Computed values

Crystal, Method, Remark, Adatom–Ir bond length (shortest) at the most stable site [Å], Height above the topmost atom of the clean surface at the most stable adsorption site [Å], QTAIM (Bader) charge at the minimum-energy site [e], "abs(ms) of the adatom from Hirshfeld partitioning, lowest-energy adsorption site [μB]"
isolated Ir adatom on Ir(111) with 0.25 ML of Sn substituted into the surface layer, r²SCAN+rVV10, the added element's arrangement is assumed, 2.49, 1.42, -0.20, 0.89